Simulation summary

When a single Ni adatom on a free-standing 2H-WSe₂ monolayer biaxially strained by −2% (compressive) is calculated with r2SCAN+rVV10 (remark: not checked against measurements), the binding energy of the free neutral atom to the sheet (positive if bound) is 2.48 eV.
We ran HSE06 on isolated In adatom on an unsupported GaSe monolayer (remark: not checked against measurements) and found that its binding energy of the free neutral atom to the sheet (positive if bound) is 0.56 eV.
We ran HSE06 on Co interstitial within a freestanding 1T-HfS₂ monolayer (remark: the same atoms are lower as another defect; not checked against measurements) and found that its binding energy of the free neutral atom to the sheet (positive if bound) is 2.20 eV.